Simulation summary

The (112̄0) facet of ZrCuGa [#187] (film 10.4 angstroms in thickness) was studied in r2SCAN+D3(BJ)-ATM, where its average DOS within approximately ±0.2 eV of the Fermi level equals 0.609 states/eV per atom.
The (1 1 0) facet of AgCu [#123] (film 8.2 angstroms in thickness) was studied in vdW-DF-C09 (remark: doubtful), where its average DOS within approximately ±0.2 eV of the Fermi level equals 0.325 states/eV per atom.
The (0 0 1) facet of Gd₂CoAl₄Ge₂ [#139] (film 9.7 angstroms in thickness) was studied in HSE06, where its average DOS within approximately ±0.2 eV of the Fermi level equals 0.358 states/eV per atom and its maximum atom-resolved spin moment equals 7.186 Bohr magnetons.
Within r2SCAN+D3(BJ)-ATM, the (101) surface of VCu2 [I4/mmm] (9.8 Å film) is found to have an average DOS within approximately ±0.2 eV of the Fermi level of 0.903 states/eV per atom.
The (1 1 0) facet of PdNiIn₂ [#225] (film 9.0 angstroms in thickness) was studied in PBEsol, where its average DOS within approximately ±0.2 eV of the Fermi level equals 0.475 states/eV per atom.
Within r2SCAN+D3(BJ), the (101̄0) facet of Ti₆ZnAs₂ [#189] (film 5.9 angstroms in thickness) is found to have an average DOS within approximately ±0.2 eV of the Fermi level of 1.821 states/eV per atom.
Ca2Pd6Ga [C2/m] was studied in PBEsol, where its average DOS within approximately ±0.2 eV of the Fermi level equals 0.383 states/eV per atom, its Hill-averaged shear modulus GH equals 37.05 GPa, its isotropic Young's modulus in the Voigt–Reuss–Hill (VRH) scheme equals 100.4 GPa, its polycrystalline Poisson's ratio ν (Hill average) equals 0.354, its polycrystalline longitudinal elastic wave velocity vl equals 4.461 km s⁻¹ and its aggregate shear-wave velocity VS equals 2.119 km s⁻¹.
Within PBEsol, NiAu₂ [#139] is found to have an average DOS within approximately ±0.2 eV of the Fermi level of 0.905 states/eV per atom, a Fermi velocity averaged over the Fermi surface of 3.447 10⁵ m/s, a Hill-averaged shear modulus GH of 36.83 GPa, an isotropic Young's modulus in the Voigt–Reuss–Hill (VRH) scheme of 103.7 GPa, an elastic tensor component C11 of 219.1 GPa and an elastic tensor component C12 of 169.7 GPa.
A slab model of the (110) surface of NbAu₂Ag (about 8 Å thick, with zinc in place of the outermost silver) was studied in WC (remark: doubtful), where its average DOS within approximately ±0.2 eV of the Fermi level equals 0.836 states/eV per atom.
The (1 0 0) facet of Cu₈In [#139] (film 3.9 angstroms in thickness) was studied in BEEF-vdW, where its average DOS within approximately ±0.2 eV of the Fermi level equals 0.346 states/eV per atom.
Within PBEsol, Ti₂PtAl₃ [#65] is found to have an average DOS within approximately ±0.2 eV of the Fermi level of 0.686 states/eV per atom, a Hill-averaged shear modulus GH of 76.59 GPa, an isotropic Young's modulus in the Voigt–Reuss–Hill (VRH) scheme of 195.3 GPa, a polycrystalline Poisson's ratio ν (Hill average) of 0.275, a polycrystalline longitudinal elastic wave velocity vl of 6.031 km s⁻¹ and an aggregate shear-wave velocity VS of 3.359 km s⁻¹.
The (112̄0) facet of CoPdNi₃ [#160] (film 5.1 angstroms in thickness) was studied in r²SCAN, where its average DOS within approximately ±0.2 eV of the Fermi level equals 0.806 states/eV per atom, its near-EF spin polarization equals -58.78 % and its maximum atom-resolved spin moment equals 2.104 Bohr magnetons.
The (0 0 1) facet of AuSnSb [#198] (film 6.6 angstroms in thickness) was studied in r2SCAN+SOC (remark: doubtful: the cells may differ in a second way, such as a distortion that only some of them made, so their differences needn't come from the stated change), where its average DOS within approximately ±0.2 eV of the Fermi level equals 0.263 states/eV per atom.
Within r²SCAN, the (1 0 0) facet of CaRuBN [#129] (film 3.6 angstroms in thickness) is found to have an average DOS within approximately ±0.2 eV of the Fermi level of 1.002 states/eV per atom.
The (11-20) surface of WMo2CrN4 [P-6m2] (4.2 Å film) was studied in PBEsol, where its average DOS within approximately ±0.2 eV of the Fermi level equals 0.487 states/eV per atom.
Within r²SCAN, the (0 1 0) facet of Ca₃Mg₂In₂ [#71] (film 10.0 angstroms in thickness) is found to have an average DOS within approximately ±0.2 eV of the Fermi level of 0.786 states/eV per atom.